First-principles data

Formula & Symmetry & System & Theory & Result \\
\hline
Sr2AgCu3P4 & P-4m2 & - & r²SCAN+SOC & electronic DOS in a window of about ±0.4 eV centered on the Fermi energy 0.338 states/eV per atom \\
Co$_7$Pd$_2$Ni intermetallic & P3m1, trigonal & Cu$_{\mathrm{Co}}$ (site 4 of 7), 14.3% Cu & LDA & electronic DOS in a window of about ±0.4 eV centered on the Fermi energy 0.970 states/eV per atom; near-E$_F$ spin polarization -60.09 %; total magnetic moment per cell 11.28 μ_B; maximum atom-resolved spin moment 1.812 μ_B \\